Li2GdScF8 (I-4) | HSE06 hybrid DFT | theoretical least direct gap: 8.88 eV
C13H13N3O5 (P-1) | HSE06 hybrid DFT | theoretical least direct gap: 2.07 eV | theoretical band gap with spin-orbit coupling: 2.06 eV
rock-salt rubidium bromide | r²SCAN+rVV10 | theoretical least direct gap: 4.86 eV [lab value: band gap 7.7 eV (single crystal)]
KCuCl2F (I4/mcm) | r²SCAN+U | theoretical least direct gap: 1.78 eV
SiBr2Cl2 (dibromodichlorosilane) (C2/c) | HSE06 hybrid DFT | theoretical least direct gap: 5.93 eV | theoretical band gap with spin-orbit coupling: 5.76 eV
SrHgPaBr6 (P-31c) | r²SCAN+rVV10 | theoretical least direct gap: 1.21 eV | theoretical band gap with spin-orbit coupling: 0.94 eV
C12H18O5 (P-1) | r²SCAN+rVV10 | theoretical least direct gap: 3.23 eV
CuRuTeO6 (C2/c) | HSE06 hybrid DFT | theoretical least direct gap: 1.03 eV
SrZrO3 (strontium zirconium oxide) (Cmcm) | HSE06 hybrid DFT | theoretical least direct gap: 5.10 eV | theoretical band gap with spin-orbit coupling: 5.08 eV
AgRhF6 (P-1) | HSE06 hybrid DFT | theoretical least direct gap: 1.56 eV
Tl3Mn2Br2Cl5 (I4/mmm) | HSE06 hybrid DFT | theoretical least direct gap: 4.54 eV | theoretical band gap with spin-orbit coupling: 4.22 eV
Cs4Zn2PbSn (Amm2) | HSE06 hybrid DFT | theoretical least direct gap: 0.90 eV | theoretical band gap with spin-orbit coupling: 0.91 eV | theoretical least direct gap with spin-orbit coupling: 0.91 eV
K2CePd3S6 (Fmmm) | HSE06 hybrid DFT | theoretical least direct gap: 1.77 eV | theoretical band gap with spin-orbit coupling: 1.64 eV
TlPbSeI (R3m) | HSE06 hybrid DFT | theoretical least direct gap: 1.58 eV | theoretical band gap with spin-orbit coupling: 0.89 eV | theoretical least direct gap with spin-orbit coupling: 1.06 eV
BaTaF7 (P21/c) | HSE06 hybrid DFT | theoretical least direct gap: 6.78 eV | theoretical band gap with spin-orbit coupling: 6.66 eV | theoretical least direct gap with spin-orbit coupling: 6.66 eV
Tl2TiGe3O9 (P63/m) | HSE06 hybrid DFT | theoretical least direct gap: 4.01 eV | theoretical band gap with spin-orbit coupling: 3.93 eV | theoretical least direct gap with spin-orbit coupling: 3.93 eV